DFT results

clean Si0.5Ge0.5(001)-2×1, strained to the lattice of Si (−2.0%), reaction Si2H6(g) → Si2H5* + H* (dissociative adsorption; Si2H5 goes to the Ge atom and H to the Si atom) at the two atoms of one dimer (bare Si and bare Ge), 2.36 nm² cell / r²SCAN+rVV10 (remark: one random arrangement of the alloy) / d(Si-Ge) of the new bond, product: 2.38 Å / d(H-Si) of the new bond, product: 1.49 Å